Relaxed structures from a DFT study of an O vacancy near the interface of nitrided SiO2 on the polar faces of 4H-SiC

They can include metastable forms and reference structures, such as a clean host or a free molecule. Learned potentials proposed many of the starting structures, and made any amorphous part.

A reaction's end (C83H4N13O61Si122, charge +1), relaxed in r2SCAN:
283
Lattice="11.0972 0 0 -0.4268 11.089 0 -0.4669 -0.38 26.8402" pbc="T T T"
C 7.981 0.694 0.554
C 2.029 2.055 0.704
C 3.296 7.289 0.695
C 0.219 7.938 0.681
C 10.125 2.931 0.79
C 6.341 6.516 0.755
N 5.005 1.372 0.918
C 1.212 5.051 0.852
N 8.375 8.779 0.883
N 5.406 9.558 0.863
N 2.45 10.243 0.932
N 10.543 10.965 0.889
N 7.095 3.602 0.959
N 4.192 4.28 0.961
N 9.251 5.819 0.997
Si 9.731 1.125 1.315
Si 5.03 7.849 1.297
Si 1.998 8.545 1.334
Si 10.048 9.28 1.291
Si 7.102 9.994 1.264
Si 1.578 0.317 1.359
Si 6.675 1.899 1.359
Si 3.759 2.584 1.363
Si 0.764 3.326 1.423
Si 8.774 4.133 1.433
Si 5.841 4.772 1.431
Si 2.944 5.511 1.421
Si 8.05 7.071 1.408
Si 4.138 10.751 1.363
Si -0.158 6.244 1.467
C 1.578 0.373 3.244
C 9.682 1.127 3.211
C 6.708 1.851 3.242
C 4.994 7.768 3.204
C 1.994 8.491 3.227
C 10.127 9.231 3.203
C 7.128 10.021 3.186
C 4.141 10.727 3.247
C 3.711 2.586 3.255
C 0.744 3.328 3.286
C 8.83 4.082 3.295
C 5.855 4.823 3.295
C 2.881 5.559 3.287
C -0.119 6.281 3.313
C 7.98 7.05 3.278
Si 8.838 10.479 3.846
Si 6.275 0.133 3.88
Si 3.286 0.864 3.891
Si 0.3 1.598 3.884
Si 8.406 2.347 3.891
Si 5.424 3.085 3.9
Si 2.452 3.824 3.911
Si 10.546 4.555 3.922
Si 7.555 5.322 3.923
Si 4.581 6.056 3.906
Si 1.591 6.78 3.908
Si 9.69 7.532 3.906
Si 6.7 8.29 3.866
Si 3.709 9 3.868
Si 0.722 9.732 3.872
C 6.274 0.131 5.779
C 3.288 0.867 5.784
C 0.298 1.601 5.774
C 8.41 2.344 5.781
C 5.429 3.087 5.786
C 2.445 3.828 5.793
C 10.546 4.562 5.799
C 7.555 5.317 5.801
C 4.577 6.056 5.792
C 1.586 6.784 5.796
C 9.687 7.53 5.791
C 6.693 8.275 5.771
C 3.709 8.997 5.773
C 0.725 9.729 5.77
C 8.835 10.473 5.751
Si 1.579 0.364 6.397
Si 9.688 1.103 6.392
Si 6.704 1.853 6.415
Si 3.724 2.594 6.41
Si 0.733 3.329 6.408
Si 8.831 4.077 6.407
Si 5.849 4.817 6.422
Si 2.873 5.556 6.416
Si -0.13 6.297 6.412
Si 7.977 7.042 6.419
Si 4.992 7.776 6.418
Si 2.005 8.506 6.421
Si 10.116 9.251 6.41
Si 7.127 9.992 6.405
Si 4.139 10.723 6.411
C 1.58 0.359 8.277
C 9.687 1.099 8.271
C 6.703 1.856 8.304
C 3.729 2.598 8.289
C 0.733 3.332 8.289
C 8.824 4.083 8.28
C 5.844 4.815 8.311
C 2.874 5.556 8.297
C -0.136 6.302 8.29
C 7.978 7.037 8.312
C 4.989 7.77 8.311
C 2.002 8.504 8.321
C 10.116 9.253 8.305
C 7.124 9.988 8.299
C 4.136 10.72 8.308
Si -0.121 -0.112 8.933
Si 7.983 0.623 8.931
Si 4.993 1.36 8.936
Si 2.029 2.074 8.887
Si 10.09 2.832 8.868
Si 7.127 3.587 8.936
Si 1.161 5.09 8.896
Si 9.265 5.799 8.935
Si 6.269 6.54 8.947
Si 8.409 8.765 8.939
Si 5.416 9.488 8.945
Si 4.14 4.322 8.95
Si 3.284 7.273 8.96
Si 0.288 8.016 8.953
Si 2.425 10.229 8.952
C 2.037 2.064 10.749
C 10.082 2.831 10.719
C -0.116 -0.104 10.84
C 7.984 0.626 10.829
C 4.986 1.36 10.832
C 7.134 3.591 10.832
C 1.162 5.103 10.762
C 9.268 5.796 10.841
C 6.27 6.539 10.847
C 8.409 8.772 10.835
C 5.408 9.477 10.848
C 4.141 4.323 10.864
C 3.274 7.266 10.873
C 0.274 8.012 10.866
C 2.416 10.224 10.865
Si 0.727 3.33 11.159
Si 9.703 1.138 11.438
Si 6.695 1.865 11.438
Si 8.861 4.058 11.441
Si 7.986 7.042 11.445
Si 1.581 0.389 11.499
Si 3.696 2.592 11.462
Si 5.861 4.815 11.485
Si 2.842 5.537 11.504
Si -0.125 6.273 11.499
Si 4.981 7.746 11.502
Si 1.978 8.492 11.495
Si 10.111 9.274 11.479
Si 7.115 9.992 11.454
Si 4.133 10.72 11.459
C 0.729 3.326 12.886
C 9.717 1.166 13.341
C 6.678 1.872 13.308
C 7.993 7.053 13.315
C 7.104 10.001 13.343
C 4.127 10.705 13.35
C 3.678 2.6 13.373
C 8.896 4.044 13.365
C 5.901 4.82 13.406
C 4.962 7.717 13.433
C 1.958 8.486 13.387
C 10.101 9.307 13.393
C 1.579 0.413 13.491
C 2.825 5.5 13.459
C -0.132 6.252 13.467
Si 6.245 0.147 13.936
Si 0.35 1.834 13.905
Si 8.397 2.353 13.928
Si 2.207 3.729 13.904
Si -0.38 4.378 13.912
Si 7.662 5.324 13.934
Si 3.676 8.982 13.939
Si 8.796 10.549 13.946
Si 3.319 0.876 14.002
Si 5.413 3.108 13.979
Si 9.668 7.582 13.975
Si 6.693 8.26 13.981
Si 4.558 5.955 14.079
Si 1.566 6.739 14.104
Si 0.701 9.749 14.074
C 0.725 3.292 15.209
H 6.71 8.26 15.464
O 3.61 0.939 15.636
O 8.367 2.183 15.572
O 7.968 5.449 15.552
O 3.476 8.967 15.567
O 8.546 10.73 15.589
N 6.284 0.38 15.686
N 5.354 3.056 15.741
O 4.605 5.669 15.733
N 9.491 7.787 15.698
N 0.706 9.461 15.835
N 1.634 6.836 15.893
Si 7.901 0.741 16.182
Si 5.034 1.424 16.283
H 0.708 3.266 16.298
Si 2.115 8.491 16.307
Si 8.99 6.324 16.449
Si 5.035 4.437 16.72
O 10.369 5.466 16.746
Si 10.448 8.807 16.722
Si 0.613 6.302 17.198
O 6.23 4.948 17.714
O 7.871 0.856 17.771
O 3.924 3.921 17.837
O 8.21 6.733 17.788
O 0.017 7.725 17.757
O 2.557 8.55 17.844
O 4.881 1.477 17.91
O 9.706 9.716 17.862
Si 6.934 6.124 18.549
O 1.19 5.709 18.623
O 0.373 0.63 18.808
Si 4.032 2.589 18.756
O 5.89 7.315 18.847
O 2.563 2.033 19.116
O 6.226 9.964 19.145
Si 7.561 0.214 19.21
Si 10.01 10.529 19.22
Si 2.513 8.9 19.398
Si 1.755 0.761 19.646
O 2.175 10.473 19.554
O 9.042 -0.024 19.816
Si 5.576 8.604 19.758
O 7.595 5.536 19.917
H 6.94 1.247 20.047
Si 0.756 6.429 20.04
O 3.997 8.721 19.998
O 1.476 7.887 20.137
O 4.784 2.83 20.181
O 10.206 6.315 20.164
O -0.411 9.818 20.555
Si 8.894 5.699 20.851
O 1.327 0.894 21.223
O 6.239 8.333 21.209
O 9.146 4.115 21.394
O 1.24 5.659 21.385
Si 5.144 2.616 21.723
Si 0.191 10.644 21.837
Si 8.123 3.056 21.936
O 6.601 3.41 21.907
O 5.519 1.113 22.158
O 8.505 6.513 22.168
O 7.545 10.389 22.158
Si 6.526 9.185 22.533
O 8.677 1.754 22.566
O 4.011 3.142 22.713
O 10.499 -0.059 22.817
O 1.27 9.891 22.782
Si 1.305 5.792 22.992
Si 8.957 0.186 23.06
O 5.201 9.824 23.174
Si 5.257 0.257 23.521
O 1.876 4.396 23.541
Si 7.713 6.741 23.549
O 2.296 6.973 23.452
O 7.206 8.254 23.631
O 6.469 5.702 23.667
O -0.122 6.069 23.695
O 3.687 0.3 23.79
Si 3.21 3.659 24.03
Si 2.049 10.378 24.13
O 8.584 -0.075 24.609
O 4.598 7.29 24.586
O 6.138 0.84 24.765
O 4.265 4.642 24.757
Si 5.322 5.858 24.811
O 8.675 6.594 24.804
Si 3.015 7.552 24.771
O 2.661 9.108 24.896
O 2.659 2.529 25.042
O 1.51 0.135 25.099
Si 10.141 6.038 25.09
O -0.045 2.166 25.192
O 8.284 2.316 25.302
O 9.922 4.451 25.417
Si 7.585 0.827 25.544
Si 1.432 1.653 25.674
Si 9.734 2.892 25.824
O 2.578 6.731 26.104
O -0.247 7.115 26.106
O 6.134 5.908 26.194
H 0.791 4.677 26.601

A reaction's end (C83H4N13O61Si122, charge +1), relaxed in r2SCAN:
283
Lattice="11.0972 0 0 -0.4268 11.089 0 -0.4669 -0.38 26.8402" pbc="T T T"
C 8.001 0.695 0.532
C 2.043 2.046 0.708
C 3.304 7.284 0.691
C 0.218 7.938 0.683
C 10.142 2.927 0.795
C 6.351 6.51 0.764
N 5.017 1.369 0.919
C 1.229 5.05 0.865
N 8.386 8.777 0.883
N 5.416 9.558 0.863
N 2.461 10.24 0.934
N 10.556 10.962 0.893
N 7.107 3.601 0.964
N 4.205 4.276 0.972
N 9.262 5.816 0.997
Si 9.742 1.125 1.312
Si 6.691 1.897 1.35
Si 5.039 7.848 1.292
Si 2.006 8.543 1.329
Si 10.056 9.28 1.298
Si 7.114 9.998 1.255
Si 1.589 0.313 1.365
Si 3.771 2.58 1.367
Si 0.778 3.323 1.426
Si 8.788 4.129 1.431
Si 5.853 4.768 1.441
Si 2.958 5.508 1.428
Si 8.061 7.068 1.408
Si 4.149 10.75 1.364
Si -0.147 6.242 1.468
C 9.691 1.128 3.213
C 6.719 1.851 3.24
C 5.002 7.769 3.203
C 2 8.492 3.227
C 10.133 9.234 3.21
C 7.137 10.025 3.183
C 4.15 10.728 3.249
C 1.587 0.372 3.251
C 3.721 2.586 3.26
C 0.755 3.328 3.291
C 8.84 4.083 3.297
C 5.865 4.823 3.304
C 2.892 5.56 3.294
C -0.111 6.283 3.317
C 7.989 7.052 3.28
Si 8.845 10.482 3.848
Si 6.284 0.136 3.88
Si 3.295 0.864 3.895
Si 0.308 1.599 3.887
Si 8.415 2.348 3.891
Si 5.434 3.084 3.901
Si 2.462 3.825 3.915
Si 10.555 4.556 3.924
Si 7.565 5.324 3.924
Si 4.591 6.058 3.909
Si 1.599 6.782 3.91
Si 9.698 7.534 3.909
Si 6.708 8.294 3.863
Si 3.717 9.002 3.867
Si 0.729 9.733 3.876
C 6.28 0.136 5.782
C 3.294 0.871 5.79
C 0.304 1.605 5.78
C 8.416 2.349 5.785
C 5.437 3.091 5.791
C 2.452 3.833 5.799
C 10.553 4.568 5.803
C 7.563 5.323 5.805
C 4.585 6.062 5.796
C 1.592 6.79 5.8
C 9.693 7.536 5.795
C 6.7 8.282 5.772
C 3.715 9.003 5.775
C 0.731 9.735 5.774
C 8.84 10.479 5.756
Si 1.585 0.369 6.401
Si 9.693 1.109 6.397
Si 6.711 1.858 6.418
Si 3.731 2.599 6.413
Si 0.739 3.334 6.41
Si 8.838 4.083 6.409
Si 5.856 4.823 6.423
Si 2.88 5.562 6.417
Si -0.124 6.304 6.413
Si 7.983 7.05 6.42
Si 4.998 7.784 6.419
Si 2.011 8.513 6.424
Si 10.121 9.258 6.413
Si 7.132 9.998 6.409
Si 4.145 10.728 6.415
C 1.585 0.368 8.285
C 9.69 1.107 8.279
C 6.707 1.865 8.311
C 3.733 2.605 8.294
C 0.736 3.339 8.294
C 8.828 4.091 8.284
C 5.849 4.824 8.314
C 2.878 5.566 8.298
C -0.132 6.313 8.292
C 7.982 7.049 8.316
C 4.993 7.782 8.314
C 2.006 8.515 8.325
C 10.119 9.264 8.311
C 7.128 9.998 8.307
C 4.141 10.73 8.315
Si -0.117 -0.101 8.94
Si 7.987 0.633 8.941
Si 4.998 1.37 8.943
Si 2.034 2.083 8.892
Si 10.093 2.841 8.873
Si 7.131 3.596 8.939
Si 4.144 4.33 8.949
Si 1.163 5.099 8.893
Si 9.267 5.809 8.934
Si 6.272 6.551 8.947
Si 8.412 8.777 8.946
Si 3.288 7.284 8.959
Si 0.291 8.027 8.956
Si 5.422 9.5 8.952
Si 2.431 10.239 8.958
C 10.082 2.843 10.727
C 7.985 0.641 10.845
C 4.99 1.373 10.843
C 2.04 2.076 10.757
C 7.134 3.604 10.839
C 1.16 5.114 10.758
C 9.266 5.81 10.84
C 6.271 6.553 10.846
C 8.411 8.788 10.847
C -0.114 -0.088 10.852
C 4.143 4.335 10.861
C 3.276 7.279 10.87
C 0.274 8.028 10.872
C 5.413 9.493 10.858
C 2.422 10.237 10.876
Si 0.728 3.342 11.161
Si 8.861 4.074 11.444
Si 7.985 7.056 11.445
Si 1.585 0.402 11.509
Si 9.704 1.152 11.452
Si 6.696 1.881 11.452
Si 3.701 2.608 11.467
Si 5.86 4.83 11.482
Si 2.841 5.548 11.49
Si -0.127 6.285 11.491
Si 4.983 7.761 11.498
Si 1.98 8.505 11.496
Si 10.112 9.292 11.492
Si 7.118 10.009 11.472
Si 4.138 10.735 11.473
C 0.727 3.338 12.887
C 6.678 1.896 13.33
C 7.99 7.07 13.316
C 9.717 1.185 13.362
C 3.682 2.621 13.381
C 8.893 4.067 13.369
C 5.894 4.844 13.402
C 2.818 5.514 13.432
C 4.962 7.736 13.424
C 1.959 8.497 13.389
C 10.1 9.329 13.415
C 7.107 10.022 13.372
C 4.133 10.724 13.372
C 1.584 0.426 13.51
C -0.139 6.265 13.451
Si 0.352 1.851 13.916
Si 8.399 2.38 13.94
Si 2.207 3.748 13.898
Si -0.381 4.395 13.908
Si 7.65 5.343 13.933
Si 3.678 8.994 13.941
Si 6.251 0.173 13.969
Si 3.324 0.898 14.015
Si 5.412 3.142 13.994
Si 9.667 7.595 13.969
Si 6.69 8.274 13.987
Si 8.792 10.577 13.989
Si 4.542 5.979 14.054
Si 1.556 6.739 14.078
Si 0.709 9.756 14.088
C 0.732 3.318 15.209
H 6.699 8.258 15.47
O 3.622 0.981 15.646
O 8.375 2.244 15.59
O 7.919 5.468 15.56
O 3.482 8.946 15.57
O 8.532 10.792 15.639
N 6.295 0.436 15.725
O 4.533 5.708 15.704
N 9.492 7.785 15.691
N 5.355 3.125 15.766
N 0.728 9.434 15.849
N 1.607 6.795 15.864
Si 7.902 0.822 16.235
Si 5.038 1.484 16.296
H 0.721 3.295 16.299
Si 2.126 8.43 16.291
Si 8.961 6.333 16.441
Si 4.978 4.518 16.729
O 10.324 5.446 16.734
Si -0.631 8.779 16.72
Si 0.59 6.26 17.171
O 6.075 5.199 17.738
O 7.854 1.046 17.835
O 3.878 3.959 17.837
O 8.204 6.777 17.78
O 0.009 7.68 17.752
O 2.588 8.356 17.822
O 4.874 1.536 17.918
O 9.735 9.686 17.859
Si 6.821 6.398 18.504
O 1.139 5.644 18.604
Si 3.906 2.588 18.704
O 5.927 7.741 18.668
O 0.181 0.715 18.842
O 2.412 1.997 18.833
Si 9.961 10.495 19.226
Si 7.571 0.499 19.328
Si 2.422 8.863 19.324
O 1.963 10.413 19.253
O 5.994 10.429 19.346
Si 1.666 0.751 19.496
Si 5.487 8.907 19.716
O 8.96 -0.161 19.788
O 7.377 5.83 19.939
Si 0.683 6.375 20.009
O 3.897 8.869 19.976
H 9.74 3.418 20.143
O 10.116 6.129 20.1
O 1.397 7.846 20.096
O 4.44 2.699 20.222
O 8.886 3.703 20.502
O -0.422 9.847 20.568
Si 8.751 5.498 20.678
Si 7.786 2.311 21.032
O 1.448 0.875 21.113
O 6.169 8.464 21.097
O 1.165 5.64 21.37
O 6.568 3.263 21.508
Si 5.095 2.551 21.677
Si 0.237 10.703 21.811
O 5.532 1.037 22.111
O 7.769 10.222 22.142
O 8.559 5.733 22.236
O 8.583 1.694 22.295
Si 6.663 9.102 22.475
O 10.588 0.129 22.779
O 4.118 3.107 22.803
O 1.29 9.913 22.751
Si 9.006 0.247 22.965
Si 1.315 5.75 22.981
O 7.348 7.924 23.282
O 5.457 9.798 23.288
O 2.362 6.891 23.423
Si 5.349 0.211 23.518
O 1.883 4.322 23.453
Si 7.729 6.386 23.472
O 6.39 5.511 23.689
O -0.073 6.08 23.725
O 3.773 0.195 23.768
Si 3.211 3.63 24.039
Si 2.085 10.344 24.111
O 8.605 -0.004 24.519
O 4.626 7.265 24.61
O 6.155 0.892 24.759
O 4.162 4.66 24.831
Si 5.295 5.804 24.843
O 8.653 6.439 24.767
Si 3.033 7.501 24.758
O 2.644 9.046 24.862
O 2.659 2.493 25.034
O 1.567 0.105 25.096
Si 10.155 6.011 25.097
O -0.036 2.107 25.2
O 8.31 2.347 25.305
Si 7.618 0.861 25.504
O 10.036 4.429 25.456
Si 1.445 1.616 25.678
Si 9.766 2.878 25.823
O 2.566 6.715 26.103
O -0.293 7.134 26.104
O 6.134 5.864 26.208
H 0.811 4.675 26.615

A reaction's end (C83H4N13O61Si122, charge +1), relaxed in r2SCAN:
283
Lattice="11.0972 0 0 -0.4268 11.089 0 -0.4669 -0.38 26.8402" pbc="T T T"
C 7.989 0.693 0.545
C 2.034 2.049 0.709
C 3.297 7.284 0.696
C 0.217 7.94 0.689
C 10.132 2.928 0.794
C 6.345 6.51 0.76
N 5.01 1.371 0.921
C 1.22 5.051 0.863
N 8.379 8.779 0.885
N 5.41 9.558 0.865
N 2.454 10.242 0.936
N 10.548 10.964 0.894
N 7.1 3.601 0.964
N 4.198 4.278 0.968
N 9.257 5.818 1
Si 9.735 1.125 1.315
Si 5.033 7.848 1.292
Si 2 8.544 1.334
Si 10.051 9.281 1.298
Si 7.107 9.996 1.261
Si 1.582 0.315 1.365
Si 6.683 1.898 1.356
Si 3.764 2.582 1.366
Si 0.769 3.325 1.426
Si 8.781 4.131 1.432
Si 5.846 4.77 1.438
Si 2.949 5.509 1.428
Si 8.055 7.069 1.407
Si 4.143 10.751 1.365
Si -0.153 6.243 1.471
C 9.686 1.128 3.214
C 6.713 1.852 3.243
C 4.997 7.769 3.203
C 1.996 8.493 3.23
C 10.129 9.234 3.21
C 7.132 10.024 3.187
C 1.581 0.374 3.251
C 3.715 2.587 3.259
C 0.748 3.329 3.291
C 8.835 4.083 3.297
C 5.859 4.824 3.302
C 2.885 5.56 3.294
C -0.116 6.283 3.319
C 7.983 7.052 3.279
C 4.145 10.729 3.25
Si 8.84 10.482 3.849
Si 6.279 0.136 3.881
Si 3.29 0.866 3.894
Si 0.303 1.6 3.887
Si 8.409 2.349 3.892
Si 5.428 3.086 3.902
Si 2.456 3.825 3.914
Si 10.55 4.557 3.924
Si 7.559 5.324 3.924
Si 4.586 6.059 3.908
Si 1.594 6.783 3.91
Si 9.693 7.534 3.909
Si 6.703 8.293 3.864
Si 3.713 9.002 3.868
Si 0.724 9.734 3.876
C 6.276 0.136 5.782
C 3.29 0.872 5.788
C 0.3 1.606 5.779
C 8.412 2.35 5.785
C 5.432 3.092 5.79
C 2.448 3.833 5.798
C 10.549 4.568 5.803
C 7.558 5.323 5.804
C 4.581 6.062 5.795
C 1.588 6.79 5.8
C 9.689 7.536 5.795
C 6.696 8.281 5.772
C 3.711 9.003 5.775
C 0.727 9.735 5.774
C 8.837 10.479 5.756
Si 1.581 0.369 6.399
Si 9.69 1.109 6.395
Si 6.707 1.859 6.417
Si 3.727 2.6 6.412
Si 0.736 3.335 6.41
Si 8.833 4.083 6.408
Si 5.852 4.823 6.423
Si 2.876 5.563 6.417
Si -0.128 6.303 6.412
Si 7.979 7.049 6.42
Si 4.994 7.783 6.419
Si 2.008 8.512 6.423
Si 10.118 9.257 6.412
Si 7.129 9.998 6.407
Si 4.141 10.728 6.413
C 1.582 0.368 8.282
C 9.688 1.107 8.277
C 6.705 1.865 8.309
C 3.731 2.606 8.293
C 0.734 3.34 8.293
C 8.826 4.092 8.283
C 5.846 4.824 8.313
C 2.876 5.566 8.298
C -0.135 6.312 8.291
C 7.979 7.048 8.315
C 4.99 7.781 8.313
C 2.003 8.514 8.324
C 10.117 9.263 8.309
C 7.125 9.997 8.304
C 4.138 10.73 8.313
Si -0.12 -0.102 8.936
Si 7.984 0.632 8.936
Si 4.995 1.37 8.94
Si 2.031 2.083 8.89
Si 10.091 2.841 8.87
Si 7.129 3.596 8.937
Si 4.142 4.331 8.95
Si 1.161 5.099 8.894
Si 9.266 5.809 8.934
Si 6.27 6.55 8.947
Si 8.41 8.776 8.942
Si 5.418 9.499 8.949
Si 3.285 7.283 8.96
Si 0.289 8.026 8.954
Si 2.427 10.239 8.955
C 10.082 2.843 10.723
C -0.115 -0.089 10.846
C 7.984 0.64 10.838
C 4.988 1.373 10.838
C 2.039 2.076 10.754
C 7.133 3.604 10.836
C 1.161 5.114 10.759
C 9.267 5.809 10.84
C 6.27 6.552 10.847
C 8.41 8.786 10.841
C 4.142 4.336 10.863
C 3.274 7.279 10.872
C 0.274 8.027 10.869
C 5.41 9.491 10.854
C 2.419 10.237 10.871
Si 0.727 3.342 11.159
Si 9.704 1.152 11.444
Si 6.695 1.879 11.444
Si 8.861 4.073 11.44
Si 7.985 7.055 11.443
Si 1.583 0.403 11.504
Si 3.698 2.607 11.464
Si 5.86 4.829 11.483
Si 2.84 5.549 11.497
Si -0.126 6.285 11.494
Si 4.981 7.76 11.5
Si 1.979 8.505 11.495
Si 10.111 9.29 11.483
Si 7.116 10.007 11.462
Si 4.135 10.734 11.465
C 0.728 3.339 12.886
C 6.678 1.892 13.319
C 7.991 7.069 13.313
C 9.717 1.183 13.352
C 3.68 2.619 13.378
C 8.896 4.064 13.364
C 5.897 4.841 13.405
C 2.819 5.515 13.444
C 4.961 7.734 13.429
C 1.958 8.501 13.388
C 10.101 9.327 13.403
C 7.105 10.019 13.358
C 4.129 10.723 13.361
C 1.581 0.428 13.5
C -0.134 6.266 13.459
Si 6.247 0.167 13.948
Si 0.352 1.851 13.911
Si 8.399 2.377 13.928
Si 2.206 3.747 13.901
Si -0.38 4.395 13.909
Si 7.656 5.341 13.932
Si 3.676 8.997 13.941
Si 3.321 0.896 14.008
Si 5.413 3.135 13.988
Si 9.668 7.596 13.966
Si 6.691 8.272 13.984
Si 8.794 10.57 13.966
Si 4.547 5.975 14.065
Si 1.562 6.749 14.092
Si 0.705 9.762 14.08
C 0.728 3.312 15.209
H 6.706 8.264 15.467
O 3.615 0.97 15.641
O 8.37 2.229 15.58
O 7.949 5.462 15.553
O 3.477 8.972 15.57
O 8.536 10.773 15.617
N 6.288 0.417 15.705
O 4.556 5.694 15.716
N 9.493 7.794 15.687
N 5.358 3.103 15.757
N 0.713 9.46 15.842
N 1.627 6.83 15.88
Si 7.898 0.797 16.19
Si 5.034 1.466 16.287
H 0.713 3.289 16.298
Si 2.119 8.476 16.303
Si 8.987 6.331 16.436
Si 5.007 4.493 16.727
O 10.359 5.464 16.724
Si 10.455 8.796 16.715
Si 0.608 6.289 17.186
O 6.141 5.125 17.721
O 0.015 7.713 17.75
O 7.854 0.97 17.799
O 3.917 3.939 17.847
O 8.229 6.768 17.772
O 2.57 8.484 17.838
O 4.891 1.504 17.913
O 9.704 9.698 17.861
Si 6.883 6.31 18.515
O 1.172 5.685 18.611
Si 3.999 2.592 18.746
O 5.944 7.623 18.693
O 0.331 0.641 18.798
O 2.521 2.024 19.029
Si 7.625 0.321 19.229
Si 10.031 10.501 19.215
O 6.073 10.278 19.326
Si 2.466 8.874 19.381
O 2.113 10.45 19.465
Si 1.736 0.759 19.603
O 9.051 -0.059 19.808
Si 5.529 8.767 19.75
O 7.446 5.764 19.932
Si 0.7 6.392 20.026
O 3.951 8.764 20.007
O 10.149 6.225 20.114
O 1.428 7.86 20.115
H 7.394 1.628 20.171
O 4.704 2.762 20.194
O -0.406 9.82 20.561
Si 8.827 5.525 20.73
O 8.978 3.853 20.813
O 6.23 8.388 21.143
O 1.363 0.888 21.19
O 1.193 5.654 21.384
Si 8.007 2.765 21.451
Si 5.127 2.567 21.729
O 6.577 3.344 21.827
Si 0.214 10.658 21.836
O 5.521 1.045 22.127
O 7.627 10.347 22.122
O 8.58 6.03 22.23
O 8.67 1.739 22.448
Si 6.617 9.143 22.502
O 4.022 3.086 22.749
O 10.537 -0.015 22.815
O 1.289 9.889 22.768
Si 8.98 0.219 23.018
Si 1.306 5.77 22.991
O 5.343 9.786 23.246
O 2.346 6.918 23.437
O 7.358 8.098 23.431
Si 5.308 0.213 23.522
O 1.863 4.352 23.503
Si 7.747 6.544 23.505
O 6.418 5.634 23.67
O -0.087 6.091 23.732
O 3.737 0.226 23.787
Si 3.196 3.638 24.033
Si 2.067 10.349 24.128
O 8.581 -0.057 24.562
O 4.612 7.286 24.63
O 6.145 0.861 24.762
O 4.213 4.65 24.77
Si 5.307 5.833 24.827
O 8.655 6.5 24.811
Si 3.02 7.516 24.774
O 2.637 9.064 24.893
O 2.656 2.508 25.047
O 1.539 0.115 25.098
Si 10.148 6.022 25.106
O -0.044 2.123 25.197
O 8.301 2.318 25.306
O 9.992 4.434 25.445
Si 7.599 0.837 25.526
Si 1.436 1.629 25.679
Si 9.75 2.88 25.823
O 2.563 6.708 26.108
O -0.272 7.127 26.115
O 6.13 5.864 26.204
H 0.801 4.677 26.613
